rev-vdW-DF2 with spin-orbit coupling predicts that a GaSe multilayer of 4 layers with stacking sequence AbbA, CaaC, AbbA, BaaB (stacking notation starts at the bottom, capitals mark anions) (remark: not checked against measurements) has a CBM weight on layer 1 from the bottom of 21 %, a CBM weight on layer 2 from the bottom of 29 %, a CBM weight on layer 3 from the bottom of 29 % and a CBM weight on layer 4 from the bottom of 21 %.